Simulation summary

amorphous Si3N4 (NH2: 4.3 nm⁻², NH: 4.3 nm⁻²), C atom (in a molecule with no bond to the surface; bonded to H and 2 O) of intact adsorbed HCOOH, at a coverage of 0.86/nm²
functional: r2SCAN on r2SCAN+rVV10 geometries
remark: one small patch, and a learned potential made the glass; the surface is metastable, as it has a lower form; less sure, as electrons probably drifted into a level that the hole pulls down
Bader charge of C with the core hole (hole charge included): 0.52 e
change in adsorbate Bader electron population from the ground state to the core-hole state (overestimates electron transfer): 0.25

diamond (C), N interstitial defect (N_i), most favourable atomic arrangement for each defect charge
functional: r²SCAN
(1+/0) thermodynamic transition level above the valence band edge: 0.21 eV
pressure coefficient of ε(+1/0) − EV: 0 meV/GPa
d[EC − ε(+1/0)]/dP: 5 meV/GPa

gaseous Zr(MeCp)2⁻, quartet, anion of: bis(methylcyclopentadienyl)zirconium
functional: ωB97X-D3(BJ)
vibrational zero-point energy: 6.045 eV

1L-WS2 on 1L-MoS2 (antiparallel, AbA BaB), site order bottom to top, uppercase = anion, coherently strained layers
functional: DFT-LDA
remark: not checked against measurements
E_VBM − E_vac (top side): -5.558 eV
CBM energy referenced to the top-surface vacuum level: -4.341 eV

4H-SiC in P63mc, interstitial F, 4H polytype, charge -1, no free-carrier scattering, averaged over directions
functional: HSE06 (partly with r2SCAN force constants) + T-matrix and Boltzmann transport
remark: the same calculation in r2SCAN missed its lab check on dopants that give free carriers; the defect's scattering is probably a little low; from a small supercell, whose images affect the defect strongly
number density of defects degrading the 300 K lattice thermal conductivity by 10%: 1.8e+19 cm⁻³
number density of defects degrading the 300 K lattice thermal conductivity by 50%: 2.8e+20 cm⁻³

Σ21 (111) twist grain boundary in fcc Rh
functional: RPBE
remark: not checked against measurements
work of separation of the interface: 3.06 J m⁻²

pristine monoclinic HfO2(-111), surface Hf atom (bonded to 6 O, and to N of the adsorbate; 0.8 Å below the adsorbate-free surface's top heavy atom) beside intact adsorbed SiMe2(NMe2)2, at a coverage of 0.76/nm²
functional: r2SCAN on r2SCAN+rVV10 geometries
remark: at best metastable, as a reacted form is lower
initial-state Bader charge of Hf (no core hole): 2.63 e
Bader charge of Hf with the core hole (hole charge included): 2.76 e

gas-phase reaction Mg(NEtMe)2 → MgH(NEtMe) + MeN=CHMe
functional: r2SCAN-D4//PBE0-D3(BJ)
remark: not checked against measurements
molar enthalpy of reaction, Δ_rH_m, at 298 K: 126.0 kJ/mol

one Fe atom on free-standing monolayer h-BN with a 21.8° tilt boundary of pentagons and heptagons, with N-N bonds, where it lands from above, in a periodic sheet of 96 atoms
functional: r2SCAN+rVV10
remark: the cell has a second, opposite boundary
ε_HOMO relative to E_vac on the atom's side: -3.81 eV
bottom empty electronic level, measured from the vacuum level on the side where the atom sits: -2.28 eV

amorphous oxide with a metal composition of In:Ga:Zn = 1:3:6, O atom (bonded to 1 Ga and 3 Zn; 2.84 Å from the defect) at interstitial H (charge -1; as H on metal; nearest metals Ga at 1.6 Å, Ga at 2.3 Å, Zn at 2.6 Å, Zn at 3.1 Å and Zn at 3.3 Å)
functional: LAK on r2SCAN geometries
remark: such values missed their lab check; a learned potential made the glass; usually not the lowest form at this charge
¹⁷O quadrupole coupling constant (C_Q): 2.87 MHz

IrSi in Pnma, free-standing 0.83 nm thick (100) film, 9 atomic layers, both faces Si-terminated and cut 1.00 Å above the next Ir layer, 300 K, current along [001]
functional: PBEsol on rescaled r2SCAN geometries
remark: not checked against measurements
ballistic conductance per unit width for a Fermi level shift of -0.2 eV: 7.41 G₀/nm
ballistic conductance per unit width for a Fermi level shift of -0.1 eV: 6.44 G₀/nm
ballistic conductance per unit width for a Fermi level shift of +0.1 eV: 6.53 G₀/nm
ballistic conductance per unit width for a Fermi level shift of +0.2 eV: 6.42 G₀/nm

a-SiO2 (4.1 OH/nm²), tricarbonyl(trimethylenemethane)ruthenium adsorbed on a full inhibitor layer of 1,3-dimethylimidazol-2-ylidene (bound by IMe + H* → C5H9N2*; 0.7 per nm²), 1.45 nm² periodic slab model
functional: transition-state theory on ωB97M-V//r2SCAN+rVV10
remark: not checked against measurements; one patch of a glass that a learned potential made; the slab has a lower form; with estimated vibrations
activation energy for molecular desorption from the Arrhenius equation at 250 °C: 0.63 eV
log10 of the molecular desorption rate constant in s⁻¹ at 150 °C: 10.0
log10 of the molecular desorption rate constant in s⁻¹ at 250 °C: 11.4
log10 of the molecular desorption rate constant in s⁻¹ at 350 °C: 12.4

clean Si0.75Ge0.25(001)-2×1, band of the symmetric stretch of H bonded to two Si (one mode per cell) at the reacting site after the step Si2H6(g) → Si2H5* + H* (at the two atoms of one dimer (bare Si and bare Si)), slab model with a cell area of 2.4 nm²
functional: r2SCAN+rVV10
remark: the product may have lower forms
assigned motion's contribution to the vibrational band: 70 %

CdTe in F-43m, intrinsic stacking fault on (111), under 2% compressive biaxial strain in the plane
functional: LDA on r2SCAN geometries
change in electron potential energy across the fault in the direction of the cation face: -0.007 eV

B4C in Cm, interstitial Co
functional: HSE
remark: a lower state may be missing; this method missed its lab check on levels
0–0 transition energy for electron capture starting from charge state +1: 2.09 eV
Franck–Condon shift for electron capture at charge +1: 0.40 eV
avg. phonon energy (e⁻ capture at q = +1): 69 meV
lower bound on the HR factor for electron capture at charge +1: 5.7
classical ΔEb for nonradiative electron capture at charge +1: 1.81 eV
emission peak energy for radiative electron capture in charge state +1: 1.70 eV

Ta(CH3CH(CH2)CH3)Br4* → Ta(CH3C(CH2)CH3)Br4* + H* on the Al-terminated Al3Ta(110) surface
functional: harmonic transition-state theory on RPBE//rev-vdW-DF2
remark: the barrier may be too low, as DFT didn't follow the whole path
log10 k_fwd (s⁻¹) at 200 °C: -4.4
log10 k_fwd (s⁻¹) at 300 °C: -1.2
log10 k_fwd (s⁻¹) at 400 °C: 1.1
log10 of the reverse reaction rate per site in s⁻¹ at unit coverages and 300 °C: 5.7

CH3C(CH2)NC(CH3)NC(CH3)CH3 adsorbed on Ni-terminated δ-Ni2Si(100) (axes b < a < c)
functional: RPBE//rev-vdW-DF2
remark: the same calculation in rev-vdW-DF2 missed its lab check
ΔE_ads (negative for stable adsorption): -0.73 eV
formation energy w.r.t. CH4(g) + NH3(g) + H2(g): 9.78 eV

amorphous oxide with a metal composition of In:Ga:Zn = 1:1:2, O atom (bonded to 2 Ga and 1 Zn; 3.83 Å from the defect) at an O vacancy holding two H (charge 0; as two H on metals; the missing O was bonded to 2 In and 2 Zn; nearest metals Zn at 2.1 Å, Zn at 2.2 Å, In at 2.2 Å, In at 2.5 Å and Zn at 3.5 Å)
functional: LAK on r2SCAN geometries
remark: such values missed their lab check; a learned potential made the glass
¹⁷O quadrupole coupling constant (C_Q): 5.62 MHz

2H-WSe2, Ru interstitial defect (Ru_i)
functional: HSE
remark: a lower state may be missing; a charge may not be stable; this method missed its lab check
most positive thermodynamically stable charge state: 2 e
lowest thermodynamically stable charge state: -2 e

amorphous oxide with a metal composition of In:Ga:Zn = 3:1:2, O atom (bonded to 3 In at 2.04 to 2.12 Å), melt-quench model no. 5, without defects
functional: r2SCAN with semicore states
remark: such values missed their lab check; a learned potential made the glass
¹⁷O quadrupole coupling constant (C_Q): 3.70 MHz

amorphous oxide with a metal composition of In:Ga:Zn = 1:2:1, Ga atom (with a share of the trapped electrons; neighbours O at 1.85, 1.92 and 1.97 Å; nearest metal Zn at 2.44 Å; 1.44 Å from the defect) at an O vacancy holding one H (charge -1; as H on metal; the missing O was bonded to 3 Ga; nearest metals Ga at 1.4 Å, Zn at 2.0 Å, Ga at 2.3 Å, Zn at 3.0 Å and Ga at 3.2 Å)
functional: HSE06 on r2SCAN geometries
remark: such values missed their lab check; a learned potential made the glass; metals trap two of the electrons, and in HSE06 such forms are almost never as stable as charge +1
C_Q(⁷¹Ga): -31.1 MHz
asymmetry parameter η of the electric field gradient tensor: 0.32

a single Co adatom on Co(0001) with Al in a quarter of its top layer
functional: RPBE
remark: the added element's arrangement is assumed
minimum adatom–Co distance at the TS of the lowest-barrier hop: 2.16 angstrom
adatom height at the transition state of the easiest hop, relative to the clean surface's outermost atom: 1.51 angstrom
q_Bader(TS), lowest-barrier hop: -0.27 e
magnitude of the adatom's Hirshfeld magnetic moment (spin only) at the easiest hop's transition state: 1.98 μ_B

zirconium carbide (ZrC) in Fm-3m, no. 225, brittle cleavage parallel to the (111) crystallographic plane, cleavage between adjacent Zr and C planes spaced 1.36 Å apart
functional: r²SCAN
remark: the electronic state may change as the cut opens; r2SCAN probably overstates the clean faces' magnetism
rigid decohesion energy at an opening of 1.05 Å: 5.443 J m⁻²
rigid decohesion energy at an opening of 1.4 Å: 7.226 J m⁻²
rigid decohesion energy at an opening of 1.9 Å: 9.288 J m⁻²
rigid decohesion energy at an opening of 2.6 Å: 10.004 J m⁻²
rigid decohesion energy at an opening of 3.6 Å: 10.672 J m⁻²
ideal work of separation (rigid, fully separated): 10.950 J m⁻²

gas-phase reaction SiCl2(CH3)2 → C2H6 + SiCl2
functional: PBE0-D3(BJ)
remark: not checked against measurements
298 K enthalpy of reaction: 221.2 kJ/mol
reaction entropy ΔS at T = 298 K and p = 1 bar: 151 J/(mol K)